HSE06 + spin-orbit coupling gives electrons as charge carriers in Ba$_2$ZnAs$_2$ (No. 72) a maximum PF/τ at 300 K of 8.7 ×10¹⁰ W/(m K² s), a maximum PF/τ at 600 K of 30 ×10¹⁰ W/(m K² s) and a maximum PF/τ at 900 K of 54 ×10¹⁰ W/(m K² s).
HSE06 + spin-orbit coupling gives p-type carriers in Sr$_6$ScGa(BO$_3$)$_6$ (No. 148) (remark: The holes are so heavy that they may hop rather than move in bands, which the calculation assumes) a maximum PF/τ at 300 K of 6.1 ×10¹⁰ W/(m K² s), a maximum PF/τ at 600 K of 6.7 ×10¹⁰ W/(m K² s) and a maximum PF/τ at 900 K of 6.3 ×10¹⁰ W/(m K² s).
HSE06 + spin-orbit coupling predicts that electrons as charge carriers in CaB$_2$C$_2$ (No. 140) has a maximum S²σ/τ at 600 K for abs(S) ≥ 100 μV/K of 28 ×10¹⁰ W/(m K² s).
r2SCAN + spin-orbit coupling gives p-type carriers in Ge$_3$Te$_2$Se (No. 59) (remark: The undoped crystal's own electrons and holes change the coefficient by 10 μV/K or more up to 10¹⁹ per cm³ at 600 K and up to 10²⁰ at 900 K, and the second set's often at heavier doping and lower temperature too. Those values hang on the gap, and on giving electrons and holes the same relaxation time. r2SCAN usually makes a gap too narrow. HSE06 gives these bands a gap of 0.45 eV) a maximum PF/τ at 300 K of 23 ×10¹⁰ W/(m K² s), a maximum PF/τ at 600 K of 67 ×10¹⁰ W/(m K² s) and a maximum PF/τ at 900 K of 110 ×10¹⁰ W/(m K² s).